Within r2SCAN shifted to the HSE06 gap, Ce1 F9 Na2 Rb3 (space group P3̄m1) is found to have an ordinary refractive index at 589 nm of 1.46 and a refractive index nc at 589 nm of 1.48.
C6H10CuN8O6 (space group P-1) was studied in r2SCAN+rVV10 shifted to the HSE06 gap, where its refractive index at 589 nm in a direction 29° from the b axis equals 1.48, its index of refraction at 589 nm for light polarized 34° from the c-axis equals 1.77 and its n (λ = 589 nm, E at 45° to a) equals 1.81.
Within r2SCAN shifted to the HSE06 gap, K1 O12 P3 Sn2 (space group R3̄) is found to have an ordinary refractive index at 589 nm of 1.64 and a refractive index nc at 589 nm of 1.65.
Ac1 Se2 Tl1 (space group R3̄m) was studied in r2SCAN+rVV10 shifted to the HSE06 gap, where its ordinary refractive index at 589 nm equals 2.83 and its refractive index nc at 589 nm equals 2.81.
Within r2SCAN shifted to the HSE06 gap, Ra2CaC6O6N6 (space group R-3) is found to have an ordinary refractive index at 589 nm of 1.96 and a refractive index nc at 589 nm of 1.63.
Within r2SCAN shifted to the HSE06 gap+SOC, Pb1 S4 Si1 Sr1 (space group P2₁/m) is found to have a refractive index for 589 nm light polarised parallel to the b-axis of 2.59, an index of refraction at 589 nm for light polarized 32° from the c-axis of 2.66 and a n (λ = 589 nm, E at 13° to a) of 2.69.
Within r2SCAN shifted to the HSE06 gap, Ag1 Ge1 Li1 S4 Sr1 (space group I4̄) is found to have an ordinary refractive index at 589 nm of 2.41 and a refractive index nc at 589 nm of 2.29.
Within r2SCAN+rVV10 shifted to the HSE06 gap, Bi1 In1 Rb2 Te4 (space group I4̄2m) is found to have an ordinary refractive index at 589 nm of 2.95 and a refractive index nc at 589 nm of 3.35.
Within r2SCAN shifted to the HSE06 gap, Na2 O6 Ti1 U1 (space group R3) is found to have an ordinary refractive index at 589 nm of 2.13 and a refractive index nc at 589 nm of 1.90.
Bi2 Ca1 O6 Sc1 (space group R3) was studied in r2SCAN shifted to the HSE06 gap, where its ordinary refractive index at 589 nm equals 2.52 and its refractive index nc at 589 nm equals 2.22.
Within r2SCAN+rVV10 shifted to the HSE06 gap, (H₃O)HSO₄ (sulfuric acid monohydrate) (space group P2₁/c) is found to have a n (λ = 589 nm, E at 23° to a) of 1.50, a refractive index for 589 nm light polarised parallel to the b-axis of 1.55 and an index of refraction at 589 nm for light polarized 39° from the c-axis of 1.56.
Within r2SCAN+rVV10 shifted to the HSE06 gap, Cl6 Cs1 Ge1 In1 (space group P312) is found to have an ordinary refractive index at 589 nm of 1.83 and a refractive index nc at 589 nm of 1.80.
Cr1 O12 P4 (space group C2/c) was studied in r2SCAN+U shifted to the HSE06 gap, where its index of refraction at 589 nm for light polarized 3° from the c-axis equals 0.99, its refractive index for 589 nm light polarised parallel to the b-axis equals 1.24 and its refractive index at 589 nm for light polarized almost perpendicular to the bc plane equals 1.74.
Ce1 Na2 S4 Sb1 (space group P2/m) was studied in r2SCAN shifted to the HSE06 gap, where its refractive index at 589 nm for light polarized almost perpendicular to the bc plane equals 2.40, its index of refraction at 589 nm for light polarized 4° from the c-axis equals 2.67 and its refractive index for 589 nm light polarised parallel to the b-axis equals 2.70.
Within r2SCAN+U+rVV10 shifted to the HSE06 gap, In2VCl2F2 (space group C2/m) is found to have an index of refraction at 589 nm for light polarized 22° from the c-axis of 2.16, a n (λ = 589 nm, E at 12° to a) of 2.30 and a refractive index for 589 nm light polarised parallel to the b-axis of 2.70.
Within r2SCAN+rVV10 shifted to the HSE06 gap, AgAlCl5 (space group C2/c) is found to have an index of refraction at 589 nm for light polarized 23° from the c-axis of 1.45, a n (λ = 589 nm, E at 44° to a) of 2.14 and a refractive index for 589 nm light polarised parallel to the b-axis of 2.33.